Calculated properties

Formula, System, Functional, Remark, Net s spin on the atom (in its PAW sphere) [electrons], Net p spin on the atom (in its PAW sphere) [electrons], Net d spin on the atom (in its PAW sphere) [electrons]
a-InGaZnO₄ cooled at a rate of 3 × 10¹² K/s, "In atom (neighbours O at 2.12, 2.14, 2.15, 2.16, 2.25 and 2.29 Å; nearest metal Ga at 3.17 Å; 4.9 Å from the defect) at an O vacancy holding one H (charge 0; as H on metal; the missing O was bonded to 2 In and 1 Zn; nearest metals In at 1.9 Å, In at 2.1 Å, Zn at 2.1 Å, Ga at 3.3 Å and Zn at 3.4 Å)", DFT (r2SCAN), a learned potential made the glass; it may ionize in a larger cell; this form is never the stable one in HSE06, 0.008, 0.003, 0.001